DFT results

Calculations on the gas-phase dissociative electron attachment e⁻ + Rh(iPr-amd)(CO)2 → Rh(CO)2 + iPr-amd⁻ (iPr-amd: N,N'-diisopropylacetamidinato) with B2GP-PLYP-D3(BJ)//ωB97X-D3(BJ) (remark: not checked against measurements) yield a thermodynamic threshold (T = 0 K) of 2.34 eV.

Calculations on the gas-phase dissociation SiMe2(OMe)2⁺ → SiMe2(OMe) + OCH3⁺ (rearranged) with ωB97M-V//ωB97X-D3(BJ) (remark: not checked against measurements) yield an energy of dissociation at 0 K of 3.12 eV.

With ωB97X-D3(BJ), we obtain for the TS of the ligand exchange TaI5(g) + SiH2Cl2(g) → TaHI4(g) + SiHCl2I(g) (singlet path) a r_Ta–I (breaking bond) of 2.83 Å, a Mayer bond order of the breaking Ta–I bond of 0.67, a r_Si–H (breaking bond) of 1.64 Å, a Mayer bond order of the breaking Si–H bond of 0.42, a d(Ta–H) of the forming bond of 1.85 Å and a MBO(Ta···H) for the bond being formed of 0.43.

Calculations on a 3-atom Ir cluster on TiN(111), with a full layer of NH in the places of the next N (lowest form found, unreacted with the surface) with r²SCAN+rVV10 (remark: this method missed its lab check; rests on an intact structure that is metastable against reacting with the surface; an idealized termination) yield an average adatom–adatom binding energy per atom of the cluster, isolated-adatom reference (positive = attractive) of 0.90 eV, a single-atom removal energy, referenced to an isolated adatom on the surface of 1.82 eV, an E_form per atom (vs. bulk metal) of 3.68 eV and a binding energy per atom relative to free atoms (positive = bound) of 3.90 eV.

Calculations on LaCuAl3 (I4mm) (r2SCAN structure) with HSE06 + Boltzmann transport with a constant mean free path (remark: not checked against measurements) yield a [ρ(B) − ρ(0)]/ρ(0) (orbital, B ⊥ J, mean of three axes, Bλ = 100 T nm) of 0.82 %, a [ρ(B) − ρ(0)]/ρ(0) (orbital, B ⊥ J, mean of three axes, Bλ = 1000 T nm) of 27 %, an orbital magnetoresistance with field parallel to current (average of three axes, B times mean free path = 100 T nm) of 0.39 % and an orbital magnetoresistance with field parallel to current (average of three axes, B times mean free path = 1000 T nm) of 12 %.

With ωB97M-V//ωB97X-D3(BJ), we obtain for gaseous SiF2(NMe2) (name: (dimethylamido)difluorosilicon) a Si 3s weight in the hole orbital created by vertical ionization of 29 %, a Si 3p weight in the hole orbital created by vertical ionization of 26 %, a N 2p weight in the hole orbital created by vertical ionization of 21 %, a F 2p weight in the hole orbital created by vertical ionization of 10 %, a H 1s weight in the hole orbital created by vertical ionization of 4 % and a fraction of the vertically ionized orbital outside the occupied free-atom shells of 5 %.

With r2SCAN meta-GGA, we obtain for the Frank partial bounding an intrinsic stacking fault in boron arsenide (BAs) (F-43m) (Burgers vector 1/3⟨111⟩, line along ⟨110⟩, fault plane (111), lowest core structure found, dipole array with cores 14 Å apart) (remark: not checked against measurements) a minimum bond angle at the As core of 56 °, an upper limit of the bond-angle range at the As core of 144 °, a minimum Voronoi atomic volume deviation from the bulk value in the As dislocation core of -8.7 % and an upper limit of the per-atom Voronoi volume change with respect to the perfect crystal, As core of 26.2 %.

Calculations on the gas-phase addition Ta((CH3)3CN)(N(CH3)2)3 + NH3 → Ta((CH3)3CNH)(N(CH3)2)3(NH2) with transition-state theory with Eckart tunneling on PW6B95-D3(BJ)//ωB97X-D3(BJ) (remark: not checked against measurements; may be far slower at low pressure) yield a decadic logarithm of the reaction rate constant in cm³ per molecule per second at 100 °C in the high-pressure limit of -21.9, a decadic logarithm of the reaction rate constant in cm³ per molecule per second at 200 °C in the high-pressure limit of -20.3, a decadic logarithm of the reaction rate constant in cm³ per molecule per second at 300 °C in the high-pressure limit of -19.1 and a decadic logarithm of the reaction rate constant in cm³ per molecule per second at 400 °C in the high-pressure limit of -18.2.

Calculations on the aqueous oxidation of the Si-Si bond of SiH2(OH)-Si(SiH3)3 (a cluster model of silicon) by H2O2 (3 further explicit waters, etchant at 1 mol/L, multistep oxidation) with ωB97M-V/SMD//B3LYP-D4 (remark: this method missed its lab check) yield a gas-phase electronic contribution to the activation free energy at 25 °C of -15.9 kJ/mol, a ΔΔG‡_solv (continuum model, 25 °C) of 41.5 kJ/mol, a ZPE part of the Gibbs barrier (25 °C) of 3.8 kJ/mol, a finite-temperature enthalpy correction to the Gibbs free energy barrier (without ZPVE) at 25 °C of -2.1 kJ/mol and a −TΔS‡ at 25 °C of 58.7 kJ/mol.

With LAK on r²SCAN geometries, we obtain for a Ga atom (bonded to 4 O; 3.74 Å from the defect) at an O vacancy holding one H (charge +1; as H on metal; the missing O was bonded to 4 In; nearest metals In at 2.2 Å, In at 2.3 Å, In at 2.4 Å, In at 2.5 Å and In at 3.7 Å) in amorphous In-Ga oxide (In:Ga = 1:1) (remark: such values missed their lab check; a learned potential made the glass) a ⁷¹Ga C_Q of -9.3 MHz.

With PBE0-D3(BJ)/SMD//B3LYP-D4, we obtain for Si–Si bond scission in Si(SiH3)(SnH3)(OH)-SiH3 (SiGeSn cluster model) by aqueous F⁻ (3 further explicit waters, etchant at 1 mol/L, associative path) (remark: this method missed its lab check; the change with temperature is unreliable) a log10(k_Eyring/s⁻¹) per bond at 80 °C with 1 mol/L etchant of -0.1.

With rev-vdW-DF2 on r²SCAN+rVV10 geometries, we obtain for the reaction In-O + H2O → In-OH + H-O of one molecule with one In-O bond in amorphous InGaZnO4 (at one 2.12 Å bond picked for a low transition state, with the attacked In bonded to 6 O, and the leaving O to 1 Zn and 2 In at angles of 116° and 138° to the bond) (remark: barely checked against measurements; a learned potential made the glass; other bonds change too; probably about 0.2 eV too low, to judge by coupled cluster on molecules; the search is unsure in glasses with a metal; includes the molecule's move from another atom, where it may react more easily; the attacked bond doesn't fully break) an activation barrier ΔE‡ referenced to the molecule's most stable precursor state at the bond of 0.09 eV.

With r²SCAN ΔSCF on r²SCAN+rVV10 geometries, we obtain for an N atom (in C6H6N; bonded to H and C, and to Ga of the surface) of the adsorbed product of the step OH* + aniline → NHPh* + H2O on hydroxylated (010) surface of β-Ga2O3 with OH densities of 5.8 nm⁻² (terminal) and 5.8 nm⁻² (bridging) (coverage 0.73 per nm²) (remark: its lab check passed, but had no case like this; the product may have lower forms) a N 1s core-level binding energy (CLBE, from the surface's pre-adsorption vacuum level, aligned to one measured peak) of 402.36 eV.

Calculations on aqueous Si-N acid hydrolysis of Si(NH2)3-N(SiH3)2 (SiN cluster model) with H3O⁺ (3 further explicit waters, etchant at 1 mol/L, associative path) with ωB97M-V/SMD//B3LYP-D4 (remark: this method missed its lab check) yield a ΔG(INT3, adduct) vs. separated reactants at 25 °C of -96.1 kJ/mol, a ΔG(separated reactants → adduct Int4) at 25 °C of -20.4 kJ/mol, a ΔG(TS5) vs. separated reactants (H transfer, 25 °C) of -15.9 kJ/mol, a Gibbs free energy of the fifth intermediate (adduct) relative to the separated reactants at 25 °C of -32.3 kJ/mol, a free energy of the sixth transition state (Si-N bond breaking) relative to the isolated reactants at 25 °C of -27.4 kJ/mol and a relative Gibbs energy of the post-reaction complex (25 °C, separated reactants as zero) of -103.6 kJ/mol.

With r²SCAN+rVV10, we obtain for an N dangling bond (backed by three Ga) near the interface of Si3N4 on the polar faces of GaN (1.0 Å into the GaN from interface 2, the N face, (000-1), of GaN against Si3N4, total charge 0, reaction: among the atoms of N• + H2, a step that breaks N-Si and forms N-H and Si-N) (remark: one path at one site in one model; a more direct path may be much lower; not checked against measurements) an activation energy of the forward reaction of 1.09 eV.

With ωB97M-V//ωB97X-D3(BJ), we obtain for the dissociation of SnCl2Br2⁻ into SnCl2Br and Br⁻ in the gas phase (remark: not checked against measurements) an energy of dissociation at 0 K of 2.26 eV.

With LDA on r²SCAN+rVV10 geometries, we obtain for Y in place of Zr paired with a vacancy of O at the 180° domain wall on (010) in polar orthorhombic (Pca21) ZrO2 (with the tetragonal pattern reversed and the polar layers in register, which is locally Pbca, charge +1, defect at (0, 0, 0) and (0.25, -0.25, 0.25) of the non-polar parent's cell, 3-fold O site, one defect per 54 Å² of wall) (remark: not checked against measurements; the defect's form is only metastable; uncorrected for its images' field, which can attract the wall) a defect binding energy at the domain wall, where positive values favour binding of 0.015 eV and a magnitude of the defect energy difference between the two domains of 0.001 eV.

With RPBE, we obtain for beta-tungsten monoboride a cell parameter a of 3.1928 Å, a length of lattice vector b of 8.5403 Å and a c lattice constant of 3.117 Å. Experimentally, it has a = 3.19 Å (oC8, on the paper's own axes).

Calculations on a surface Al atom (bonded to 3 O, and to O of the adsorbate; 0.4 Å above the adsorbate-free surface's top heavy atom) beside reacted CF3COOH (split into C2F3O2 (on Al) and H (on O)) on bare α-Al2O3 (0001) substrate (coverage 0.73 per nm²) with HSE06 ΔSCF on r²SCAN+rVV10 geometries (remark: its lab check passed, but had no case like this; its calibration, in a metal, may not carry over; other products may be lower) yield an Al 2p3/2 core-level binding energy (CLBE, from the surface's pre-adsorption vacuum level, aligned to one measured peak) of 78.44 eV.

Calculations on gaseous MoCl(OEt) (name: chloro(ethoxo)molybdenum) with binary-encounter-Bethe (BEB) theory on Hartree-Fock orbitals with an ωB97M-V threshold (remark: not checked against measurements; Hartree-Fock's electronic state may differ from DFT's) yield an electron-impact total ionization cross section (TICS) at 50 eV of 13.7 Å², an electron-impact total ionization cross section (TICS) at 70 eV of 14.6 Å², an electron-impact total ionization cross section (TICS) at 100 eV of 14.4 Å², an electron-impact total ionization cross section (TICS) at 200 eV of 11.6 Å², an electron-impact total ionization cross section (TICS) at 500 eV of 6.87 Å² and an electron-impact total ionization cross section (TICS) at 1000 eV of 4.18 Å².

Calculations on the reaction O-TaCl4* + BH3 → O-TaHCl3* + BH2Cl (ligand swap with a co-reactant; following O-H* + TaCl5 → O-TaCl4* + HCl; the grafted Ta is bonded to one O and one OH of the surface) on alpha-cristobalite SiO2 (101) surface, single silanol coverage 4.9 /nm² (1.63 nm² cell) with ωB97M-V//r²SCAN+rVV10 (remark: not checked against measurements) yield an energy of adsorption before reaction, with negative values for bound states of -0.78 eV, an energy change on going from the separated reactants to the separated products of 0.49 eV, an energy of the separated products relative to the separated reactants, at the best site found of 0.30 eV, a reaction energy to the adsorbed product state, referenced to the separated reactants, before desorption of -0.20 eV and an E_des of the gaseous product of 0.69 eV.

Calculations on the dissociation of adsorbed RuCl3 into adsorbed RuCl2 and adsorbed Cl on the Ru/Si-terminated (110) surface of CsCl-type RuSi with harmonic transition-state theory on r²SCAN+rVV10//rev-vdW-DF2 (remark: the same calculation in rev-vdW-DF2 missed its lab check on barriers; the saddle has no imaginary mode on a rigid slab) yield a decadic logarithm of the forward rate coefficient in s⁻¹ at 200 °C of 9.5, a decadic logarithm of the forward rate coefficient in s⁻¹ at 300 °C of 10.1, a decadic logarithm of the forward rate coefficient in s⁻¹ at 400 °C of 10.6 and a log10 of the reverse reaction rate per site in s⁻¹ at unit coverages and 300 °C of 7.6.

With harmonic transition-state theory on rev-vdW-DF2, we obtain for the reaction of adsorbed MoOCl4 with adsorbed Si(CH3)3 to form adsorbed MoOCl3 and SiCl(CH3)3 on Mo(110) (remark: this method missed its lab check on barriers; the barrier may be far too high, as the path may not begin at the reactant's lowest pose; only an estimate, as no saddle converged) a log10 of the forward rate constant in s⁻¹ at 200 °C, per site at unit coverages of -10.4, a log10 of the forward rate constant in s⁻¹ at 300 °C, per site at unit coverages of -6.1, a log10 of the forward rate constant in s⁻¹ at 400 °C, per site at unit coverages of -3.1 and a log10 of the reverse reaction rate per site in s⁻¹ at unit coverages and 300 °C of -2.1.

With rev-vdW-DF2, we obtain for the reaction 7/3 AlH3(N(CH3)3)(g) + 1/3 [CuI]3(g) → CuAl2(s) + 1/3 AlI3(g) + 7/3 N(CH3)3(g) + 7/2 H2(g) (remark: this method missed its lab check, putting depositions too far uphill) a reaction energy from total electronic energies of -1.25 eV, a reaction free energy at 200 °C with each gas at 1 bar of -3.31 eV, a reaction free energy at 300 °C with each gas at 1 bar of -3.71 eV and a reaction free energy at 400 °C with each gas at 1 bar of -4.12 eV.